PBEsol predicts that rhombohedral HgCd3Zn4Te8 (R3m) ([0001], [1-100] shear strain component = +3.6%) has an electron effective mass of 0.05 m₀. r2SCAN gives tetragonal NaLaTi2O6 (P4/mmm) (under biaxial strain of -1% in the (100) plane) (remark: doubtful) an electron effective mass of 0.65 m₀. HISS predicts that cubic LiVIrAl (F-43m) has an electron effective mass of 1.20 m₀. mBEEF gives trigonal Li2SrO2 (P-3m1) an electron effective mass of 0.77 m₀.